Within r²SCAN, from the Fermi surface, orthorhombic Tb₂Ni₂Al (Cmmm) is found to have an average unscreened plasma frequency of 4.46 eV.
Within DFT-r2SCAN, BaSr7Ti8O24 (Pm-3m) is found to have a formation energy of -3.4 eV atom⁻¹.
rhombohedral AuSiP (R3m) was studied in r²SCAN+rVV10, where its cell volume per atom equals 20 Å³ per atom.
Within r²SCAN+U, the (010) face of monoclinic Sr₂CrWO₆ (C2/m) (remark: with the H2O split) is found to have a ΔE_ads(H₂O) at a metal/metalloid cation site of -2.19 eV and a relative energy of adsorption ΔEad(CO) − ΔEad(H₂O) at a surface metal or metalloid ion of 0.97 eV.
tetragonal Y₂BeC₂ (I4/mmm) was studied in r²SCAN+rVV10, where its density ρ equals 4.57 g/cm³, its ΔE vs. competing phases equals 4 meV atom⁻¹, its cohesive energy equals 6.01 eV atom⁻¹ and its total DOS at the Fermi energy equals 0.17 per eV per atom.
Within DFT-r2SCAN, Zr2SeS2 (Fddd) is found to have a formation energy of -1.8 eV atom⁻¹.
Within DFT-r2SCAN, the (011̄2) face of rhombohedral Ti₄VAl₂CN₂ (R3m) is found to have a surface energy of 1.9 J/m^2.
The (11-20) surface of HgBiP (P3m1) was studied in r²SCAN+rVV10, where its surface energy equals 0.5 J/m^2.
Within r²SCAN+rVV10, SrPbO2 (Pmmn) is found to have a net magnetization of 0.0 Bohr magnetons per atom.
Within DFT-r2SCAN, the (112) face of tetragonal BaHo₂FeS₅ (I4/mcm) (remark: 4f levels left out) is found to have an ionization energy of 4.9 eV.
tetragonal La₄Bi₂Te (I4/mmm) was studied in DFT-r2SCAN, where its formation energy equals -1.3 eV atom⁻¹.
Within r²SCAN+rVV10, neutral V_S in monoclinic BiIn₂GaS₆ (P2₁/m) (S-rich) is found to have a defect formation energy of 2.1 eV.